First-principles data

Calculations on the aqueous cleavage of the Ge-Ge bond of Ge(GeH3)3-GeH3 (a cluster model of germanium) by water (helped by H3PO4) (3 further explicit waters, etchant at 1 mol/L, direct path with no adduct) with B3LYP-D4/C-PCM (remark: this method missed its lab check; ωB97M-V's barriers for Ge and SiGe are far above those from measured etch rates) yield a Gibbs free energy increase at 25 °C between the two points that define the ωB97M-V barrier of 183.9 kJ mol⁻¹. Calculations on a surface W atom (bonded to H and 10 W, and to C of the adsorbate; level with the adsorbate-free surface's top heavy atom; one of 3 alike) beside the adsorbed product of the step C5H5* → C5H4* + H* (earlier: Cp is adsorbed alone) on bare W(110) slab (coverage 0.88 per nm²) with RPBE ΔSCF on r2SCAN+rVV10 geometries (remark: its lab check passed, but had no case like this; the product may have lower forms) yield a W 4f7/2 binding energy (referenced to the Fermi level, calibrated to one measured line) of 31.17 eV and a XPS chemical shift of W 4f7/2 from the substrate component of -0.22 eV. With ωB97M-V/SMD//B3LYP-D4, we obtain for H3O⁺-driven hydrolytic Si–C bond breaking in aqueous solution for SiF3–CH2Cl, a cluster model of an unexposed or plasma-treated low-k film (3 further explicit waters, etchant at 1 mol/L, associative path) (remark: this method missed its lab check; probably too high, as the hydronium must stay beside the bond) a relative Gibbs energy of the pre-reactive complex (25 °C, separated reactants as zero) of 36.7 kJ mol⁻¹, a Gibbs free energy of the first transition state (Si-O bond formation and H transfer) relative to the separated reactants at 25 °C of 83.2 kJ mol⁻¹, a Gibbs free energy of the intermediate (adduct) relative to the separated reactants at 25 °C of 64.8 kJ mol⁻¹, a Gibbs energy of the second transition state relative to the separated reactants, Si–O forms, Si–C breaks and H transfer, 25 °C of 179.8 kJ mol⁻¹ and a G_rel of the product complex (25 °C, reference: infinitely separated reactants) of -52.6 kJ mol⁻¹. Calculations on gaseous Mo(acac)2 (name: bis(acetylacetonato)molybdenum) with binary-encounter-Bethe (BEB) theory on G0W0 levels//ωB97X-D3(BJ) (remark: not checked against measurements) yield a peak total electron-impact ionisation cross-section of 39.2 Å² and an incident electron energy at maximum ionization cross section of 76 eV.